Formula  Functional  Remark  Singlet TS enthalpy relative to isolated reactants (T = 298 K) [kJ/mol]
bimolecular gas-phase exchange PtCl2(CO)2 + Al(CH3)3 → Pt(CH3)Cl(CO)2 + Al(CH3)2Cl  PW6B95-D3(BJ)//ωB97X-D3(BJ)  not checked against measurements  -6.1